Calculated properties

Compound  Symmetry  Functional  Bulk modulus K [GPa]
Ga2Al2As3Sb  C2  GFN1-xTB (tight binding)  61
HgZn5S6  P3m1  PET-MAD-S 1.6+D3(BJ) (machine-learned potential)  74